## α-quartz SiO2 (P3221), -1.5% biaxial strain in the (0001) plane
MACE-MPA-0 (machine-learned potential) results
E_strain: 1.660 meV atom⁻¹
mean in-plane normal stress in the tension-positive convention: -1.346 GPa

## rhombohedral CdZn3S3Se (R3m), -1.5% uniaxial strain along [0001], other dimensions held
Stillinger-Weber (force field) results
E_strain: 2.145 meV atom⁻¹
uniaxial normal stress (compression negative): -2.095 GPa

## orthorhombic GeSi2O6 (C222), +1.2% biaxial strain in the (100) plane
PBEsol results
E_strain: 1.980 meV atom⁻¹
mean in-plane normal stress in the tension-positive convention: 2.004 GPa

## NaMnAsO4 (Pnma), +3.6% shear strain between [010] and [100]
PET-OMat-S (machine-learned potential) results
remark: not the ground state
E_strain: 2.049 meV atom⁻¹
shear component of the stress tensor: 1.359 GPa

## monoclinic ordered Ge0.5Si0.5O2 (C2), +4.5% uniaxial strain along [001], other dimensions held
CHGNet 0.3.0 (machine-learned potential) results
E_strain: 3.036 meV atom⁻¹
uniaxial normal stress (compression negative): 1.226 GPa

## chalcopyrite CuInSe2, +3% biaxial strain in the (001) plane, other dimensions held
PBEsol results
E_strain: 16.40 meV atom⁻¹
mean in-plane normal stress in the tension-positive convention: 3.501 GPa

## MoW3S8 (Imm2), +2.4% uniaxial strain along [001]
PBE+D3(BJ) results
E_strain: 6.810 meV atom⁻¹
uniaxial normal stress (compression negative): 5.263 GPa

## monoclinic ordered Hf0.25Ti0.75O2 (Cm), -2.4% biaxial strain in the (001) plane
PET-MAD-S 1.6+D3(BJ) (machine-learned potential) results
E_strain: 15.72 meV atom⁻¹
mean in-plane normal stress in the tension-positive convention: -8.479 GPa

## Mg2LaTe3F (P-6m2), +1.6% biaxial strain in the (0001) plane
PBEsol results
E_strain: 4.951 meV atom⁻¹
mean in-plane normal stress in the tension-positive convention: 2.011 GPa

## PdNi (R-3m), +1.5% biaxial strain in the (0001) plane
CHGNet 0.3.0 (machine-learned potential) results
E_strain: 5.048 meV atom⁻¹
mean in-plane normal stress in the tension-positive convention: 3.732 GPa

## HgZn3Se2Te2 (Pmm2), +0.5% biaxial strain in the (001) plane
Stillinger-Weber (force field) results
E_strain: 0.324 meV atom⁻¹
mean in-plane normal stress in the tension-positive convention: 0.389 GPa

## TiNbGe2Si2 (C2), +0.75% shear strain between [100] and [010]
PET-OMAD-S (machine-learned potential) results
E_strain: 0.234 meV atom⁻¹
shear component of the stress tensor: 0.713 GPa

## rhombohedral ScInGaAlO6 (R3), +3% biaxial strain in the (0001) plane
PBE results
E_strain: 22.76 meV atom⁻¹
mean in-plane normal stress in the tension-positive convention: 11.14 GPa

## wurtzite BeTe, -2.25% biaxial strain in the (0001) plane, other dimensions held
GFN1-xTB (tight binding) results
E_strain: 16.08 meV atom⁻¹
mean in-plane normal stress in the tension-positive convention: -5.592 GPa

## rutile GeO2, +1.12% shear strain between [110] and [001]
rigid-ion Morse (force field) results
E_strain: 0.622 meV atom⁻¹
shear component of the stress tensor: 1.892 GPa

## trigonal ordered Mg0.25Zn0.75O (P3m1), -1.2% biaxial strain in the (0001) plane
PET-OMAD-S+D3(BJ) (machine-learned potential) results
E_strain: 2.268 meV atom⁻¹
mean in-plane normal stress in the tension-positive convention: -2.615 GPa

## Ni3Pb2Se2 shandite, +1.5% biaxial strain in the (10-10) plane
MACE-MPA-0 (machine-learned potential) results
E_strain: 1.918 meV atom⁻¹
mean in-plane normal stress in the tension-positive convention: 1.043 GPa

## tetragonal B3Al2Sb5 (I-4m2), +1% biaxial strain in the (001) plane
CHGNet 0.3.0 (machine-learned potential) results
remark: doubtful: it relaxed to a cell whose proportions differ from the given one's by over 8%
E_strain: 0.574 meV atom⁻¹
mean in-plane normal stress in the tension-positive convention: 0.365 GPa

## CLYC (Cs2LiYCl6), +1% uniaxial strain along [110]
optB88-vdW results
E_strain: 0.311 meV atom⁻¹
uniaxial normal stress (compression negative): 0.347 GPa

## cubic AsTe (Fm-3m), +0.8% uniaxial strain along [111]
PBEsol results
E_strain: 0.062 meV atom⁻¹
uniaxial normal stress (compression negative): 0.211 GPa

## CsRbSn2Br6 (P4/mmm), +3% biaxial strain in the (100) plane, other dimensions held
r2SCAN results
remark: doubtful
E_strain: 11.09 meV atom⁻¹

## rhombohedral Sr3MgPtO6 (R-3c), -1.6% uniaxial strain along [1-100]
PET-MAD-S 1.6 (machine-learned potential) results
E_strain: 1.837 meV atom⁻¹
uniaxial normal stress (compression negative): -2.703 GPa

## Ni4TiSiO8 (F-43m), +0.8% uniaxial strain along [001]
rigid-ion Morse (force field) results
E_strain: 0.351 meV atom⁻¹
uniaxial normal stress (compression negative): 1.395 GPa

## W2MoSi6 (C222), -2% biaxial strain in the (001) plane
PET-OMat-S (machine-learned potential) results
E_strain: 12.77 meV atom⁻¹
mean in-plane normal stress in the tension-positive convention: -7.945 GPa

## Ge5Si (P3m1), -2% biaxial strain in the (0001) plane
PET-MAD-S 1.6 (machine-learned potential) results
E_strain: 8.991 meV atom⁻¹
mean in-plane normal stress in the tension-positive convention: -3.321 GPa

## Ni3Fe (Pmmn), +3% shear strain between [100] and [001]
MACE-MPA-0 (machine-learned potential) results
E_strain: 2.362 meV atom⁻¹
shear component of the stress tensor: 2.251 GPa

## monoclinic MoMn3O8 (P2/m), -2% biaxial strain in the (001) plane
SevenNet-l3i5 (machine-learned potential) results
E_strain: 5.000 meV atom⁻¹
mean in-plane normal stress in the tension-positive convention: -3.488 GPa

## tetragonal In3GaAs2Sb2 (P-4m2), +1.5% biaxial strain in the (001) plane
PET-OMAD-S (machine-learned potential) results
E_strain: 2.662 meV atom⁻¹
mean in-plane normal stress in the tension-positive convention: 0.935 GPa

## SrZn2P2 (P-3m1), +1.5% shear strain between [11-20] and [0001]
PET-MAD-S 1.6 (machine-learned potential) results
E_strain: 0.626 meV atom⁻¹
shear component of the stress tensor: 0.612 GPa

## rock-salt BaS, +2% uniaxial strain along [110], other dimensions held
PET-OMAD-S (machine-learned potential) results
E_strain: 2.921 meV atom⁻¹
uniaxial normal stress (compression negative): 1.437 GPa

## W2Mo3N5 (P-6m2), -0.8% biaxial strain in the (0001) plane
PET-MAD-S 1.6 (machine-learned potential) results
E_strain: 2.142 meV atom⁻¹
mean in-plane normal stress in the tension-positive convention: -4.343 GPa

## TiSn3S8 (R-3m), +3% uniaxial strain along [11-20], other dimensions held
PET-MAD-S 1.6 (machine-learned potential) results
E_strain: 5.360 meV atom⁻¹
uniaxial normal stress (compression negative): 2.414 GPa